First-principles data

Tl2CeAg2Se4 (C2/m); DFT-HSE06; calculated VBM–CBM gap 1.24 eV
C17H16Br2N2 (P21, monoclinic); r²SCAN+rVV10 shifted to the HSE06 gap; lowest photon energy with direct absorption coefficient α_dir ≥ 1 μm⁻¹ 4.31 eV; calculated onset–gap separation (E_onset − E_gap) 0.01 eV; lowest photon energy with direct absorption coefficient α_dir ≥ 10 μm⁻¹ 4.87 eV; direct-transition absorption coefficient α(589 nm) 0.00 per μm; maximum theoretical PV efficiency for a 0.5-micrometer-thick absorber (direct absorption only) 0.0 %
Ir4Pt (Immm); DFT-r2SCAN; mean imaginary part of the interband dielectric function from 800 to 2500 nm 73
Ca2BiF (P21/c); r²SCAN+rVV10; modulus of elasticity in shear 24.8 GPa; modulus of elasticity 62.6 GPa; Poisson's ratio 0.26; crystallographic density Dx 4.93 g cm⁻³; bulk modulus 42.7 GPa; Ranganathan–Ostoja-Starzewski anisotropy index 0.56
Mg2NiRhSb2 (Ibam, orthorhombic); DFT-r2SCAN; formation enthalpy -0.47 eV/atom
C4H20Cl4CoN2O4 (P-1, triclinic); r²SCAN+U+rVV10; μ_Co 2.62 μB
CaCoF4 (I4/mcm, tetragonal); r²SCAN+U; Vzz at the Ca nucleus 0.117 ×10²¹ V/m²; Ca quadrupolar asymmetry parameter ηQ 0.00; Ca NQCC (absolute value) 0.115 MHz; highest pure quadrupole resonance frequency of calcium 0.025 MHz; Vzz at the Co nucleus 7.69 ×10²¹ V/m²; Co quadrupolar asymmetry parameter ηQ 0.07
SrCuAuSn2 (I-4m2, tetragonal); DFT-r2SCAN; volume-normalised absorption cross-section of a small spherical particle in water over 400–700 nm 15 μm²/μm³; volume-normalised absorption cross-section of a small spherical particle in water over 700–1350 nm 10 μm²/μm³